First-principles data

formula, symmetry, method, result
Nb3V, Fm-3m, r2SCAN + SOC, m_orb(V) for M ∥ [1 −1 0] -0.060 μB
MgMnF6, R-3, r2SCAN + SOC, orbital magnetic moment of manganese with spins along c -0.017 μB; orbital contribution to the Mn magnetic moment with spins oriented along the a axis -0.017 μB
Ba3GdInS6, R-3c, r2SCAN + SOC, orbital magnetic moment of gadolinium with spins along c 0.013 μB; orbital contribution to the Gd magnetic moment with spins oriented along the a axis 0.019 μB
CrMnAl, P3m1, r2SCAN + SOC, orbital magnetic moment of chromium with spins along c -0.011 μB; orbital magnetic moment of manganese with spins along c 0.013 μB; orbital contribution to the Cr magnetic moment with spins oriented along the a axis -0.013 μB; orbital contribution to the Mn magnetic moment with spins oriented along the a axis 0.010 μB
Cs2CrCl5, P4/mmm, r2SCAN + SOC, orbital magnetic moment of chromium with spins along c -0.012 μB
CsCrSnCl6, P312, r2SCAN + SOC, orbital magnetic moment of chromium with spins along c -0.017 μB; orbital contribution to the Cr magnetic moment with spins oriented along the a axis -0.018 μB
CrCoRu2, P4/mmm, r2SCAN + SOC, orbital magnetic moment of chromium with spins along c 0.003 μB; orbital magnetic moment of ruthenium with spins along c 0.048 μB; orbital contribution to the Ru magnetic moment with spins oriented along the a axis 0.042 μB
FeCu5Ga2, P4/mmm, r2SCAN + SOC, orbital magnetic moment of iron with spins along c 0.057 μB; orbital contribution to the Fe magnetic moment with spins oriented along the a axis 0.052 μB
Ca2Mn(BO3)2, C2/m, r2SCAN + SOC, orbital moment of Mn with magnetisation in the [0.65 −0.02 1] direction 0.002 μB; orbital moment of Mn with magnetisation in the [−0.61 1 0.79] direction 0.002 μB
Sc2CoPt, P4/mmm, r2SCAN + SOC, orbital magnetic moment of scandium with spins along c -0.028 μB; orbital contribution to the Sc magnetic moment with spins oriented along the a axis -0.010 μB
Sc4CoPt2Zn, R-3m, r2SCAN + SOC, orbital moment of Co with magnetisation in the [0.50 1 −0.15] direction 0.053 μB; orbital moment of Pt with magnetisation in the [0.50 1 −0.15] direction 0.016 μB; orbital moment of Co with magnetisation in the [0.50 1 0.21] direction 0.056 μB; orbital moment of Pt with magnetisation in the [0.50 1 0.21] direction 0.001 μB
Li3Mg2RuO6, C2/m, r2SCAN + SOC, orbital moment of Ru with magnetisation in the [0.36 0 1] direction -0.013 μB; orbital moment μ_L of Ru for b-axis magnetisation -0.010 μB
ZrMnNiAl5, I4mm, r2SCAN + SOC, orbital magnetic moment of zirconium with spins along c 0.003 μB; orbital magnetic moment of manganese with spins along c 0.018 μB; orbital contribution to the Zr magnetic moment with spins oriented along the a axis 0.002 μB; orbital contribution to the Mn magnetic moment with spins oriented along the a axis 0.026 μB
V2CrRh, P4/mmm, r2SCAN + SOC, orbital magnetic moment of chromium with spins along c -0.003 μB
MnPd12Zn3, P4/mmm, r2SCAN + SOC, orbital magnetic moment of manganese with spins along c 0.015 μB; m_orb(Mn) for M ∥ [110] 0.015 μB
MnInCl6, C2, r2SCAN + SOC, orbital moment of Mn with magnetisation in the [0.91 0 1] direction -0.003 μB; orbital moment μ_L of Mn for b-axis magnetisation -0.004 μB
FeAl5, Pmma, r2SCAN + SOC, orbital moment μ_L of Fe for b-axis magnetisation 0.019 μB; orbital magnetic moment of iron with spins along c 0.017 μB
Mg2MnO4, Cmmm, r2SCAN + SOC, orbital contribution to the Mn magnetic moment with spins oriented along the a axis -0.012 μB; orbital moment μ_L of Mn for b-axis magnetisation -0.013 μB
VPd6Te, P4/mmm, r2SCAN + SOC, orbital magnetic moment of vanadium with spins along c 0.017 μB; orbital contribution to the V magnetic moment with spins oriented along the a axis 0.022 μB; orbital contribution to the Te magnetic moment with spins oriented along the a axis 0.007 μB
Hf3Mn2Ru, Cmmm, r2SCAN + SOC, orbital magnetic moment of ruthenium with spins along c -0.002 μB; orbital contribution to the Ru magnetic moment with spins oriented along the a axis -0.002 μB
Co2Pd, P-3m1, r2SCAN + SOC, orbital contribution to the Pd magnetic moment with spins oriented along the a axis 0.029 μB
Mn2FeNiN, P4/mmm, r2SCAN + SOC, orbital magnetic moment of manganese with spins along c 0.004 μB; orbital magnetic moment of iron with spins along c 0.051 μB; orbital contribution to the Mn magnetic moment with spins oriented along the a axis 0.012 μB; orbital contribution to the Fe magnetic moment with spins oriented along the a axis 0.041 μB
Zr3Mn2Ni, P4/mmm, r2SCAN + SOC, orbital magnetic moment of manganese with spins along c -0.002 μB; orbital contribution to the Mn magnetic moment with spins oriented along the a axis 0.002 μB
Fr2LiCrCl6, P-3m1, r2SCAN + SOC, orbital moment of Cr with magnetisation in the [−0.02 0.02 1] direction -0.017 μB; m_orb(Cr) for M ∥ [110] -0.016 μB